Computed values

monoclinic hafnium oxide [P21/c], substitutional In on the Hf site complexed with Cu in an interstitial position, charge +1, spin 1/2, about C1 symmetry, nucleus: Cu with 4 O at 1.90 to 1.93 Å, 1 In at 2.51 Å and 1 Hf at 2.58 Å, part of the defect and with the most spin
functional: DD-PBE0 on HSE06 geometries
remark: transition-metal guests' couplings missed their lab check; the orbital term is left out, and may be large
axial ⁶³Cu hyperfine coupling b (A∥ = a + 2b): -255 MHz